Simulation summary

formula; symmetry; case; functional; remark; result
CaAgGe; P63/mmc; -; BEEF-vdW; -; mean atomic volume 22.9 Å3/atom
AsBaCdF; P4/nmm; -; PBEsol; doubtful; static k value 19.3
CuNbRu; I4mm; -; r2SCAN+rVV10; -; theoretical band-gap energy 0.00 eV
C₅Ge₆Si₅; Cm; under an applied pressure of 4 GPa; OFR2; -; D(E) averaged from about 0.4 eV below to about 0.4 eV above E_F 0.218 states/eV per atom